Within PBEsol+U, the rhombohedral Li3CuCl4 (11-20) surface (R3m, no. 160) (5.7 Å thick film) (remark: doubtful: it includes the strain energy of another functional's geometry) is found to have an E_surf of 0.21 J m-2.
A substitutional Al impurity at the Ge site (Al_{Ge}) in orthorhombic La4GeTe3 (Cmmm, no. 65) (1-in-4 replacement) was studied in DFT-PBEsol, where its substitutional energy equals 1.88 eV.